When LuCd2F7 (space group Aem2, #39) is calculated with DFT (r2SCAN), the net magnetization is 0.00 Bohr magnetons per atom. We ran DFT (r2SCAN) on Cs3NiO2(O2)2 (space group P-1, #2) and found that its net magnetization is 0.30 Bohr magnetons per atom. We ran DFT-PBE on Li8MgGe (space group R-3m, #166) (spin polarization neglected) and found that its V/N is 17.7 Å3/atom. We ran r2SCAN+rVV10 on tungsten oxytetrachloride (space group I4, #79) and found that its net magnetization is 0.00 Bohr magnetons per atom.